According to HSE06 on r2SCAN geometries, an O atom (bonded to 1 Ga and 2 Zn; 3.19 Å from the defect) at an O vacancy holding one H (charge +1; as H on metal; the missing O was bonded to 1 Ga and 2 Zn; nearest metals Ga at 1.7 Å, Zn at 2.0 Å, Zn at 2.1 Å, Ga at 3.0 Å and Zn at 3.4 Å) in non-crystalline Ga-Zn oxide of metal composition Ga:Zn = 1:2 (remark: such values missed their lab check; a learned potential made the glass) has a quadrupole coupling C_Q of ¹⁷O of -3.74 MHz.
At the harmonic transition-state theory on RPBE//rev-vdW-DF2 level, the dissociation of adsorbed TiBr$_4$ into adsorbed TiBr$_3$ and Br on the Si-terminated C54-TiSi$_2$(111) surface precovered with 3.7 N(CH$_3$)$_2$/nm² (surface cell area 1.36 nm²) (remark: the surface itself rearranges; the layer rearranges into a higher form than its reference, and a lower one may exist; the barrier may be far too high, as the top wasn't joined to the reactant; no saddle, as the path falls straight to the products; may be too fast, as any rise to the separated fragments isn't counted) shows a log10 of the reaction probability per collision from the gas (300 °C, if the layer doesn't block it) of -29.4.
According to RPBE-D3//r2SCAN+rVV10, F2 adsorbed on bare rutile TiO2(110) (coverage 0.87 per nm², intact) (remark: not checked against measurements; depends on the slab's thickness; at best metastable, as a reacted form is lower in r2SCAN+rVV10) has an adsorption energy (negative if bound) of -0.13 eV.
According to r2SCAN+rVV10, polar orthorhombic (Pca21) HfO2 with Ca on 6.25% of the cation sites and compensating vacancies on 3.12% of the O sites ((111) film at -2% biaxial strain, one quasi-random Hf30Ca2O62 cell, uniform polarization reversal through the tetragonal structure) (remark: the tetragonal structure is distorted) has a volume per cation site (at the transition state) of 33.04 Å³ and a theoretical band gap (at the transition state) of 4.0 eV.
According to DFT (r2SCAN), a Zn atom (bonded to 4 O; 3.90 Å from the defect) at an O vacancy (charge +2; the missing O was bonded to 2 Ga and 1 Zn; nearest metals Ga at 2.0 Å, Ga at 2.4 Å, Zn at 2.7 Å, Ga at 3.5 Å and Ga at 3.7 Å) in non-crystalline Ga-Zn oxide of metal composition Ga:Zn = 1:1 (remark: such values missed their lab check; a learned potential made the glass) has a quadrupole coupling C_Q of ⁶⁷Zn of 5.1 MHz and a field-gradient asymmetry η of 0.64.
At the HISS level, a Si vacancy near the 4H-SiC/nitrided SiO$_2$ interface, polar faces (5.8 Å into the 4H-SiC from interface 1, the Si face, (0001), of 4H-SiC against nitrided SiO2, at a site bonded to 4 C, Fermi level at the VBM of 4H-SiC, against Si) (remark: one site in one model; the defect moves or rebonds away from this site; not checked against measurements) shows a formation energy (charge +2) of 3.40 eV and a formation energy (charge 0) of 7.20 eV.
According to optB88-vdW//rev-vdW-DF2, the reaction AlH3(N(CH3)3)* → AlH3* + N(CH3)3* on Al/Sc-terminated Al3Sc(111) precovered with 3.0 (Cp) per nm² (surface cell area 2.03 nm²) (remark: the same calculation in rev-vdW-DF2 missed its lab check on clean surfaces' barriers; may include a further rebuilding of the surface; no saddle was found on the path; the clean surface's cell may differ in width) has an energy of the proposed path's top less that on the clean surface, both relative to the gas of 0.15 eV.
At the rev-vdW-DF2 + harmonic transition-state theory level, sulfur ingress at the (110) face of niobium (1.6 S nm⁻², initial state: lowest-energy site ≤ 2.15 Å deep, final state: lowest-energy site 2.15–4.3 Å deep) (remark: not checked against measurements; a host atom moved far off its site) shows a log10 of the rate constant in s⁻¹ (200 °C) of -7.5, a log10 of the rate constant in s⁻¹ (300 °C) of -4.0 and a log10 of the rate constant in s⁻¹ (400 °C) of -1.5.
At the DFT-PBEsol level, NiAl (space group Pm$\bar{3}$m) (under uniaxial tension along [210], all other stress components relaxed) (remark: past the first instability in r2SCAN) shows a true tensile stress (at 30% tensile strain) of 22.3 GPa, a true tensile stress (at 32.5% tensile strain) of 23.4 GPa, a true tensile stress (at 35% tensile strain) of 24.2 GPa, a true tensile stress (at 37.5% tensile strain) of 24.4 GPa, a true tensile stress (at 40% tensile strain) of 24.5 GPa and a true tensile stress (at 42.5% tensile strain) of 24.1 GPa.
At the r2SCAN with HSE06 band edges level, Cr substituting for Al in ordered Ga$_{0.875}$Al$_{0.125}$As (space group F$\bar{4}$3m) (chemically ordered alloy) (remark: spin-orbit coupling matters here, and is left out; less sure for a partly filled d or f shell; this method missed its lab check) shows a transition level above valence band (+1/0) of 0.33 eV, a transition level below conduction band (+1/0) of 1.15 eV, a transition level above valence band (0/-1) of 0.88 eV and a transition level below conduction band (0/-1) of 0.61 eV.
At the HSE06-D3(BJ)//r2SCAN+rVV10 level, the reaction GeCl4(g) → GeCl3* + Cl* (dissociative adsorption) at two neighbouring atoms of a step's edge (bare Si and bare Si) on otherwise H-covered Si(001)-2×1 with unrebonded SB steps (4.73 nm² cell) (remark: not checked against measurements) shows an adsorption energy before reaction (negative if bound) of -0.58 eV and a reaction energy (from the separated reactants to the product) of -3.16 eV.
At the r2SCAN ΔSCF on r2SCAN+rVV10 geometries level, a C atom (bonded to 2 H, O and C; one of 3 alike) of intact adsorbed (3-aminopropyl)triethoxysilane on ruthenium (0001) bearing a complete H adlayer in the fcc positions (0.63 nm⁻² coverage) (remark: not checked against measurements; at best metastable, as a reacted form is lower) shows a core-level C 1s binding-energy shift (relative to C bonded to 2 H, O and C in gaseous APTES, after adding the adsorbate-free surface's work function) of -0.53 eV, an initial-state part of the C 1s shift (relative to C bonded to 2 H, O and C in gaseous APTES, after adding the adsorbate-free surface's work function) of 0.90 eV and a final-state (screening) part of the C 1s shift (relative to C bonded to 2 H, O and C in gaseous APTES, after adding the adsorbate-free surface's work function) of -1.43 eV.
At the rev-vdW-DF2 level, Hf(HN(CH3)2)(N(CH3)2)2Cp(NH) adsorbed on Hf/N-terminated HfN(100) (remark: some starts fell apart, so it may be short-lived) shows a Hf-C bond length within the adsorbate of 2.64 Å and a longest C-C bond length within the adsorbate of 1.44 Å.
At the hybrid DFT (HSE06) level, a defect pair of Sc substituting for Hf and Zr substituting for Hf in HfO$_2$ (space group Pca2$_1$) (charge 0, spin 1/2, about C1 symmetry, nucleus: O with 3 Hf at 2.04 to 2.16 Å, 2.74 Å from the atom with the most spin) (remark: the electron may be partly the host's own) shows a principal ¹⁷O hyperfine value (smallest in size) of -0.35 MHz, a principal ¹⁷O hyperfine value (middle in size) of -0.45 MHz, a principal ¹⁷O hyperfine value (largest in size) of -14.9 MHz and a core-polarization part of the isotropic ¹⁷O hyperfine coupling of 3.82 MHz.
According to r2SCAN ΔSCF on r2SCAN+rVV10 geometries, a C atom (in C6H18SbSi2Zn; bonded to 3 H and Si; one of 6 alike) of the adsorbed product of the step O-ZnCl* + Sb(SiMe3)3 → O-Zn(Sb(SiMe3)2)* + SiMe3Cl (earlier: ZnCl2 binds at O-H and loses Cl as HCl) on α-cristobalite SiO$_2$(101) slab with single (Q3) silanols at a coverage of 4.9 nm⁻² (0.61 nm⁻² coverage) (remark: not checked against measurements; the product may have lower forms) has an initial-state part of the C 1s shift (relative to C bonded to 3 H and Si in gaseous Sb(SiMe3)3) of 0.53 eV.
At the HSE06 on r2SCAN geometries level, an O atom (bonded to 1 In, 2 Ga and 1 Zn; 3.43 Å from the defect) at an O vacancy (charge +2; the missing O was bonded to 2 Ga and 2 Zn; nearest metals Zn at 2.1 Å, Ga at 2.5 Å, Zn at 2.5 Å, Ga at 3.3 Å and Ga at 3.3 Å) in amorphous In-Ga-Zn oxide (In:Ga:Zn = 1:3:6) (remark: such values missed their lab check; a learned potential made the glass; includes a lasting rearrangement of the glass) shows a quadrupole coupling C_Q of ¹⁷O of -1.48 MHz.
At the r2SCAN with HSE06 band edges level, an O interstitial in ordered Mg$_{0.25}$Zn$_{0.75}$Se (space group P$\bar{4}$3m) (chemically ordered alloy) (remark: a lower state may be missing; the host's gap may be too narrow) shows a transition level above valence band (+1/0) of 0.18 eV, a transition level below conduction band (+1/0) of 2.46 eV, a transition level above valence band (0/-2) of 1.76 eV and a transition level below conduction band (0/-2) of 0.87 eV.
According to r2SCAN with HSE06 band edges, interstitial Ar in Aurivillius-phase SrBi2Ta2O9 (space group Cmc21) (remark: the carriers may be the host's own; a lower state may be missing; the guest may have taken a host atom's site; the host's gap is unsure; the carriers probably lie mostly on the host's atoms) has a transition level above valence band (+2/0) of 1.70 eV and a transition level below conduction band (+2/0) of 2.06 eV.
At the r2SCAN+rVV10 level, a surface O atom (bonded to 2 Al, and to Si of the adsorbate; 1.9 Å below the adsorbate-free surface's top heavy atom) beside reacted SiHCl3 (split into Cl2HSi (on O) and Cl (on Al)) on F-terminated amorphous Al$_2$O$_3$ (7.2 F nm⁻²) (0.90 nm⁻² coverage) (remark: one small patch, and a learned potential made the glass; the surface is metastable, as it has a lower form; other products may be lower) shows a shortest bond length O-Al of 1.88 Å, a longest bond length O-Al of 2.04 Å and a bond length O-Si (to the adsorbate) of 1.67 Å.
According to DFT (r2SCAN), a defect pair of Al substituting for Zn and Na substituting for Zn in zinc-blende ZnS (space group F$\bar{4}$3m) (charge 0, Cs symmetry, local vibrational mode: the 5th highest of 5 found about its light atoms, mostly of atoms other than the defect's Al, in a phonon gap) (remark: the defect has a further local mode, which wasn't calculated) has a share of the mode's kinetic energy (on a nearby Na) of 0.03.
According to HISS, Zn substituting for Sn in tetragonal rutile SnO$_2$ (net spin moment: 2 μB for charge 0, 1 μB for charge -1) (remark: the same atoms are lower as another defect; from an extrapolated curve; such barriers missed their lab check, and real ones can be far lower) has a classical capture barrier from the configuration-coordinate curves (hole capture at charge -1) of 0.02 eV.
According to binary-encounter-Bethe (BEB) theory on G0W0 levels//ωB97X-D3(BJ), gaseous NbCl (name: niobium monochloride) (remark: not checked against measurements) has a peak total electron-impact ionization cross section of 10.8 Å² and an electron energy at the peak of the ionization cross section of 58 eV.
At the r2SCAN+rVV10 level, N-substituted o-Hf$_{0.5}$Zr$_{0.5}$O$_2$ (Pca2₁, polar) with N on 3.12% of anion sites and compensating vacancies on 1.56% of O sites (in-plane cell vectors of the polar phase's (111) plane scaled by -2% biaxial strain, own orientation of lowest energy, one special quasi-random Hf$_{16}$Zr$_{16}$O$_{61}$N$_2$ cell) (remark: not checked against measurements) shows an energy relative to the polar Pca21 film of -0.1 meV per formula unit.
According to ωB97M-V//ωB97X-D3(BJ) (ωB97X-V for some structures), the gas-phase ligand exchange W((CH3)3CN)2(N(CH3)2)2 + AlH3 → WH((CH3)3CN)2(N(CH3)2) + AlH2(N(CH3)2) has a Eckart tunneling factor at the highest transition state (100 °C) of 1, a Eckart tunneling factor at the highest transition state (200 °C) of 1, a Eckart tunneling factor at the highest transition state (300 °C) of 1 and a Eckart tunneling factor at the highest transition state (400 °C) of 1.
According to RPBE//rev-vdW-DF2, the reaction BH3* + F* → BH2* + HF* on Mo(321) precovered with 10.8 F per nm² (1.11 nm² cell) has a reverse activation barrier from the separately adsorbed products of 0.87 eV.
According to DFT (r2SCAN), a Ge dangling-bond defect (three Si nearest neighbors) near the interface of SiO$_2$ with (001)-oriented relaxed Si$_{0.75}$Ge$_{0.25}$ (0.5 Å into the Si0.75Ge0.25 from interface 2, total charge 0, reaction: Ge• + H2O → Ge-OH + H) (remark: one path at one site in one model; the released atom ends up bonded, not free; the reactants have a lower arrangement; only H's modes are counted; not checked against measurements) has a zero-point correction to the forward barrier (with hydrogen) of -0.201 eV, a zero-point correction to the forward barrier (with deuterium) of -0.142 eV, a zero-point correction to the reverse barrier (with hydrogen) of -0.082 eV, a zero-point correction to the reverse barrier (with deuterium) of -0.058 eV, a zero-point correction to the reaction energy (with hydrogen) of -0.118 eV and a zero-point correction to the reaction energy (with deuterium) of -0.084 eV.
According to DD-r2SCAN, a defect pair of Al substituting for Ga and a vacant O site in beta-Ga$_2$O$_3$ (Ga site: 6-fold O coordination, mean distance 2.00 Å, O site: 4-fold Ga coordination, mean distance 2.01 Å, net moment 0 μB (q = +2) and 1 μB (q = +1), metastable geometry for q = +1) (remark: one charge is never the lowest (negative U); it has rearranged away from the named sites; the pair isn't bound at some charges) has a mass-weighted displacement ΔQ between the charge states (+2/+1) of 2.98 amu^½ Å and a largest displacement of an atom between the charge states (+2/+1) of 0.18 Å.
At the DFT (r2SCAN) level, Si on Ga's site with added H near the interface of pseudomorphic Al0.25Ga0.75N on GaN(0001) (at a depth of 3.6 Å in GaN, measured from interface 1 between its Ga face (0001) and Al$_{0.25}$Ga$_{0.75}$N) (remark: one site in one model; the passivant doesn't stay bonded at the defect; this method missed its lab check) shows a N-H bond length (charge state +2) of 1.013 Å, a harmonic N-H stretch wavenumber (charge state +2) of 3509 cm-1, an anharmonic N-H stretch wavenumber (charge state +2) of 3365 cm-1, a harmonic N-D stretch wavenumber (charge state +2) of 2564 cm-1 and an anharmonic N-D stretch wavenumber (charge state +2) of 2486 cm-1.
According to DFT (r2SCAN), a Ga atom (bonded to 4 O at 1.85 to 1.90 Å) in amorphous In-Ga-Zn-O (In:Ga:Zn = 3:2:1) (non-defective cell, melt-quench realization 4) (remark: such values missed their lab check; a learned potential made the glass) has a quadrupole coupling C_Q of ⁷¹Ga of 14.9 MHz and a field-gradient asymmetry η of 0.64.
According to harmonic transition-state theory on RPBE//rev-vdW-DF2, the reaction Al(CH3)(Cp)* → Al(Cp)* + CH3* on Al/Ir-terminated IrAl(110) (remark: an adsorbate's ring lies on the surface, and has nearly left its metal) has a log10 of the forward rate constant in s⁻¹ (200 °C) of -4.6, a log10 of the forward rate constant in s⁻¹ (300 °C) of -1.6 and a log10 of the forward rate constant in s⁻¹ (400 °C) of 0.6.
According to hybrid DFT (HSE06), Cu substituting for Hf in hafnon (HfSiO$_4$) (charge +1, spin 2, about C1 symmetry, nucleus: O with 1 Si at 1.71 Å and 1 Hf at 2.39 Å, 2.45 Å from the atom with the most spin) (remark: a lower, rearranged state exists) has a net p spin on the atom (in its PAW sphere) of 0.693 electrons.
At the hybrid DFT (HSE06) level, Sn on Zn's site in ZnTe (space group F-43m) (net spin 1 μB at charge +1 and 0 μB at charge 0) (remark: such values missed their lab check) shows an emission width at 0 K (electron capture at charge +1) of 0.15 eV and an emission width at 0 K (hole capture at charge 0) of 0.14 eV.